Calculated properties

PET-OMat-S (machine-learned potential) gives orthorhombic magnesium germanium nitride (Ima2) a heat of formation of -0.27 eV per atom. LDA gives YSiGeNbO8 (I-4m2) a lowest zone-center optical phonon frequency (negative if imaginary) of 87.44 cm-1. PBE+D2 gives L12 Zn3Nb (Pm-3m) a computed E_gap of 0.00 eV. PET-OMAD-S (machine-learned potential) predicts that Ga3PAs2 (Pmm2) has an energy relative to the Pmn21 ordering of 0.420 meV per atom. LAK predicts that Ni2Al5 (R-3m) has a DOS within ~0.2 eV of EF of 0.323 states/eV per atom. PBEsol gives Ba3B2As4 (P212121) (at 8 GPa) a volume change of -20.50 %. PBE+U gives Cu2GaAlO4 (P-3m1) (remark: doubtful) a hole eff. mass (directional harmonic avg.) of 2.341 m0. PBE predicts that cubic strontium tin oxide (Pm-3m) (+1% [111] uniaxial strain) has a cell parameter a of 4.119 Å, a density of 6.045 g/cm^3, a mean nearest-neighbour (NN) spacing of 2.227 Å, a shortest bond length from Sr to its first coordination sphere of 2.900 Å, a distance from strontium to the furthest atom in its first coordination sphere of 2.925 Å and a mean transverse strain ε_trans of -0.259 %. Experiment gives unstrained SrSnO3 (orthorhombic, Pnma) a density of 6.56 g/cm³ (powder, X-ray density). PET-MAD-S 1.6 (machine-learned potential) gives InBeN (Cmce) a heat of formation of -0.47 eV per atom. PBE+D3(BJ) predicts that orthorhombic W2S3Se (Pmm2) (+2% [001] uniaxial strain, lateral dimensions fixed) has a mean nearest-neighbour (NN) spacing of 2.433 Å, a shortest bond length from Se to its first coordination sphere of 2.525 Å and a distance from selenium to the furthest atom in its first coordination sphere of 2.544 Å. PBE gives trigonal Sn3Se2Te (P-3m1) (biaxial ε∥ = +1.5%, (0001) plane) a strain energy of 2.782 meV per atom and an avg. in-plane stress (+ = tension) of 1.009 GPa. HSE06@PBE predicts that rhombohedral Zn2SSe (R3m) (+0.75% [1-100] uniaxial strain) has a computed E_gap of 2.34 eV. PBE gives orthorhombic tungsten monocarbide (Cmcm) (using the WB cell parameters) a DOS within ~0.2 eV of EF of 0.435 states/eV per atom and an avg. Fermi velocity vF of 6.333 10⁵ m/s. PBEsol predicts that Sn3Ge5 (P3m1) (+2.25% uniaxial strain along [11-20]) has a cell parameter a of 4.223 Å, a c-axis length of 13.96 Å, a density of 5.455 g/cm^3, a mean nearest-neighbour (NN) spacing of 2.573 Å, a shortest bond length from Ge to its first coordination sphere of 2.500 Å and a distance from germanium to the furthest atom in its first coordination sphere of 2.646 Å. PBE predicts that vacancy-ordered double perovskite Rb2SeBr6 (using the K2SeBr6 cell parameters) has a mean nearest-neighbour (NN) spacing of 2.861 Å and a mean bond length between the Rb site and its 12 nearest neighbours of 3.774 Å. PBEsol predicts that hexagonal In2MgGeO6 (P-6m2) (at 2 GPa) has a computed direct gap Eg,dir of 0.456 eV.